We ran PBE+D3 on tetragonal Rb2IBr (P4/mmm) and found that its ΔEf is -1.92 eV/atom.
We ran r²SCAN+rVV10 on NaLiTaNbO6 (R3) and found that its ΔEf is -2.86 eV/atom.
We ran MACE-MPA-0 (machine-learned potential) on Mn2NiCdSb2 (R3m) and found that its ΔEf is 0.07 eV/atom.
We ran PET-OMat-S (machine-learned potential) on Sb3B5N8 (Pmm2) (remark: doubtful: it includes the strain energy of another functional's geometry) and found that its ΔEf is 0.06 eV/atom.
When tetragonal SnPbSr2O6 (I4/m) is calculated with r²SCAN, the ΔEf is -2.21 eV/atom.
When Ir4InAlB4 (C2/m) is calculated with PET-MAD-S 1.6 (machine-learned potential) (remark: doubtful: it relaxed to a cell whose proportions differ from the given one's by over 8%), the ΔEf is -0.36 eV/atom.
When CuGaC2O6 (R-3) is calculated with MACE-MPA-0 (machine-learned potential), the ΔEf is -1.39 eV/atom.
We ran BLYP on monoclinic Mo3TiN4 (P2/m) and found that its ΔEf is -0.85 eV/atom.